Crystal  Space group  Theory  Resistivity ρ at 300 K [μΩ·cm]
Ag2GaZn  I-4m2  PBEsol  13.0